Compound, Space group, System, Method, Remark, Result
Pca2₁ Hf0.5Zr0.5O2 with 6.25% Ce on the cation sites, -, "(001) film, biaxial strain ε = +3%, one quasi-random cation arrangement in a Hf15Zr15Ce2O64 cell", DFT-LDA, not checked against measurements, lattice constant a 5.371 Å; lattice constant b 5.175 Å; lattice constant c 4.946 Å
an isolated pair of neutral F and Sr atoms, -, "lowest electronic state found, spin-unrestricted", scalar-relativistic r²SCAN, -, expectation value of S² (1 Å apart) 0.75; expectation value of S² (1.1 Å apart) 0.75; expectation value of S² (1.2 Å apart) 0.75; expectation value of S² (1.3 Å apart) 0.75; expectation value of S² (1.4 Å apart) 0.75; expectation value of S² (1.5 Å apart) 0.75
electron-induced dipolar dissociation of gaseous MoSF2 into F⁻ and MoSF⁺, -, -, B2GP-PLYP-D3(BJ)//ωB97X-D3(BJ), not checked against measurements; spin-contaminated, thermochemical threshold energy at 0 K 10.39 eV
"Bi-doped Ge (Fd-3m, 3.12 at.% substitutional Bi, 1.4×10²¹ cm⁻³)", -, "periodic array of neutral dopants, at the undoped r2SCAN lattice, conduction band edge taken at L", r2SCAN meta-GGA, the same calculation in HSE06 missed its lab check, change from spin-orbit coupling in the optical effective mass (undoped host with as many electrons in rigid bands) 0.0 %
"a-Si2N2O with NH2, OH and NH surface densities of 1.7, 3.4 and 3.4 nm⁻²", -, "reaction N-H* + BCl3 → N-BCl2* + HCl, simulation cell cross-section 1.18 nm²", optB88-vdW//r²SCAN+rVV10, r2SCAN+rVV10 missed its lab check on barriers; includes a surface proton's move; its edge-sharing tetrahedra may be unusually reactive; one patch of a glass that a learned potential made; the slab has a lower form, activation barrier (from the adsorbed state) 0.78 eV
a-InGaZnO (In:Ga:Zn = 2:1:2), -, "O atom (bonded to 1 In, 1 Ga and 1 Zn; 3.24 Å from the defect) at an O vacancy holding one H (charge -1; as H on metal; the missing O was bonded to 2 In, 1 Ga and 1 Zn; nearest metals Zn at 1.9 Å, In at 2.0 Å, In at 2.5 Å, Ga at 2.6 Å and Zn at 3.2 Å)", r2SCAN meta-GGA, "such values missed their lab check; a learned potential made the glass; metals trap two of the electrons, and in HSE06 such forms are almost never as stable as charge +1", quadrupole coupling C_Q of ¹⁷O 3.27 MHz; field-gradient asymmetry η 0.69
pristine Mo(110), -, "reaction [C6H5N]H* + InMe3 → [C6H5N]InMe2* + CH4 (InMe3 = trimethylindium) at a full inhibitor layer of aniline (bound by aniline → C6H6N* + ½ H2; 2.6 per nm²), 1.54 nm² surface unit cell, gas-phase pressure of 10 Pa", transition-state theory on r²SCAN+rVV10, not checked against measurements; with estimated vibrations, Arrhenius activation energy of the reaction from the adsorbed state (250 °C) 1.28 eV; log10 of the prefactor of the reaction from the adsorbed state in s⁻¹ (250 °C) 10.8; log10 of the rate constant of the reaction from the adsorbed state in s⁻¹ (250 °C) -1.6; log10 of the reverse rate constant in s⁻¹ (250 °C) -2.3; log10 of the reaction probability per collision (250 °C) -11.2
Ba-substituted polar orthorhombic ZrO2 with Ba on 3.12% of cation sites and 1.56% of the O sites vacant to compensate it, -, "(111) film, biaxial strain ε = -2%, one quasi-random cation arrangement in a Zr31BaO63 cell", r²SCAN+rVV10, -, density 6.176 g/cm³; effective polar phonon frequency 312 cm-1
a parallel bilayer of MoSe2 in AbA BcB stacking, -, "sites lettered from the bottom, anions in capitals", DFT-LDA, not checked against measurements, valence band maximum relative to the vacuum above -5.340 eV; conduction band minimum relative to the vacuum above -4.230 eV
"MgO(111) after surface hydroxylation, with 13.1 OH/nm² in bridging positions", -, "N atom (in C6H18HfN3; bonded to 2 C and Hf; accepting an H bond from O; one of 3 alike) of the adsorbed product of the step O-H* + Hf(NMe2)4 → O-Hf(NMe2)3* + HNMe2, areal coverage of 1.09 per square nanometer", PBEsol ΔSCF on r²SCAN+rVV10 geometries, "its lab check passed, but had no case like this; the product may have lower forms", "core-level N 1s binding energy (from the vacuum level of the adsorbate-free surface, calibrated to one measured line) 400.50 eV"
NMe3 adsorbed on amorphous SiO2 with 4.1 F per nm², -, "adsorbed as the whole molecule, 0.69 per square nanometre", rev-vdW-DF2//r²SCAN+rVV10, "not checked against measurements; one small patch, and a learned potential made the glass; the surface is metastable, as it has a lower form", adsorption energy (negative if bound) -0.53 eV
the reaction CHCHNH* → CHCHN* + H* on Si-terminated NiSi2(111), -, -, optB88-vdW//rev-vdW-DF2, not checked against measurements, reaction energy (each species adsorbed separately) 0.56 eV
monoclinic hafnium oxide, P21/c, "Si atom occupying a Hf lattice site, charge -1, spin 1/2, about C1 symmetry, nucleus: O with 1 Si at 1.67 Å and 2 Hf at 2.11 to 2.19 Å, 1.67 Å from the atom with the most spin", PBEsol on HSE06 geometries, -, isotropic ¹⁷O hyperfine coupling a -61.6 MHz; axial ¹⁷O hyperfine coupling b (A∥ = a + 2b) -8.05 MHz; quadrupole coupling eQVzz/h of ¹⁷O -3.15 MHz; net spin on the atom (in its Voronoi cell) 0.053 electrons
alpha-alumina, -, "Fe atom occupying an Al lattice site, neutral defect with 5 unpaired electrons, concentration 1 × 10²⁰ cm⁻³", PBEsol (partly with r²SCAN force constants) + T-matrix and Boltzmann transport, the same calculation in r2SCAN missed its lab check; leaves out scattering by the defect's spin or reorientation, mean phonon-defect scattering rate (2 THz) 0.19 ns⁻¹; mean phonon-defect scattering rate (3 THz) 1.4 ns⁻¹; mean phonon-defect scattering rate (4 THz) 8.1 ns⁻¹; mean phonon-defect scattering rate (6 THz) 160 ns⁻¹; mean phonon-defect scattering rate (8 THz) 84 ns⁻¹; mean phonon-defect scattering rate (12 THz) 65 ns⁻¹
adlayer of chd on Ru/Si-terminated CsCl-type RuSi(110), -, "1.7 nm² cell, chd: 1,3-cyclohexadiene", RPBE//rev-vdW-DF2, "not checked against measurements; a forced packing, past saturation", mean adsorption energy per adsorbate (negative if bound) (2.9 per nm²) 0.58 eV
clean rhodium (111) surface, -, "ordered monolayer of the thiol C4H10S (R-SH → RS* + ½ H2, R = butyl)", r²SCAN+rVV10 on rev-vdW-DF2 geometries, this kind of calculation missed its lab check, "packing density with the lowest energy per molecule (out of 4.02, 4.6 and 5.36) 4.02 molecules/nm²"